With r2SCAN with half a core hole, we obtain for an O atom (neighbours Zn at 1.87 Å (which has 4 O), Zn at 1.87 Å (3 O), In at 2.05 Å (5 O); 2.54 Å from the defect) at an O vacancy (charge +2; the missing O was bonded to 1 In, 1 Ga and 1 Zn; nearest metals In at 2.1 Å, Zn at 2.2 Å, Ga at 2.4 Å, Zn at 2.9 Å and Zn at 3.0 Å) in amorphous InGaZnO4 (a-InGaZnO4) (1 eV broadening, energy scale calibrated to ZnO's measured peak) (remark: not checked against measurements; a learned potential made the glass) a peak cross-section of the O K-edge absorption (1st of 2 peaks) of 1.09 Mb and a peak cross-section of the O K-edge absorption (2nd of 2 peaks) of 0.63 Mb.